DFT results

[r²SCAN+rVV10] polar orthorhombic ZrO₂ (space group 29) with cation-site Sc at 6.25% and compensating O vacancies on 1.56% of the O sublattice, (111) layer biaxially strained by -3%, one Zr₃₀Sc₂O₆₃ quasirandom cell, no configurational averaging (remark: not checked against measurements): unit-cell edge length a = 5.190 Å, lattice parameter b = 5.006 Å, c-axis lattice parameter = 5.055 Å
[DFT-LDA] (Mg, Ti) co-doped layered hexagonal GaN with 12.5% Mg and 12.5% Ti on the cation sites, layers held flat, cell and ions relaxed to zero stress, single Ga₃₆Mg₆Ti₆N₄₈ SQS cell (remark: not checked against measurements): unit-cell edge length a = 3.334 Å, c-axis lattice parameter = 4.525 Å